According to DFT-r2SCAN, LiNbO3-type ZnTiO3 (No. 161) ([0001] axis strained uniaxially by +1.2%) has an atomic volume of 10 Å³ per atom.